{"formula": "amorphous InGaZnO₄", "case": "In atom (bonded to 5 O; 2.10 Å from the defect) at an O vacancy (charge +2; the missing O was bonded to 1 In, 1 Ga and 1 Zn; nearest metals In at 2.1 Å, Zn at 2.2 Å, Ga at 2.4 Å, Zn at 2.9 Å and Zn at 3.0 Å)", "xc": "HSE06 on r²SCAN geometries", "remark": "such values missed their lab check, which had only other elements; a learned potential made the glass", "QCC C_Q for In-115 [MHz]": -230}